First-principles data

Ga2HgO4 (space group Fd-3m), (311) surface by r2SCAN meta-GGA (remark: may be polar) → surface energy 1.10 J/m2
Hf4Si3AsTe4 (space group Pmm2), (001) surface by r2SCAN meta-GGA → surface energy 0.06 J/m2
Tc2NbHf4ScO (space group P4/mmm) by r2SCAN meta-GGA → bulk modulus 156 GPa
C14 Laves phase Tc2Sc by DFT (PBEsol) → phonon-limited resistivity at 300 K 73.9 μΩ cm